UFe2B6 (Immm), Ni substituting for Fe, 25% Ni
functional: GGA-PBEsol
average DOS within approximately ±0.4 eV of the Fermi level: 0.743 states/eV per atom
DOS spin polarization near E_F: 14.83 %
total spin moment per cell: 1.515 μ_B
largest on-site spin moment: 0.649 μ_B

cubic Ir1 Sn2 (Fm-3m), Pt replacing Sn, 1/16 substitution
functional: GGA-PBEsol
average DOS within approximately ±0.4 eV of the Fermi level: 0.451 states/eV per atom

tetragonal Ru3 Ta4 W1 (I4/mmm), Nb replacing Ta, 1/16 substitution
functional: HSE
average DOS within approximately ±0.4 eV of the Fermi level: 0.577 states/eV per atom

tetragonal Ag1 Ga2 Nb1 (P4/mmm), Ge replacing Ga, 1/16 substitution
functional: GGA-PBEsol
average DOS within approximately ±0.4 eV of the Fermi level: 0.372 states/eV per atom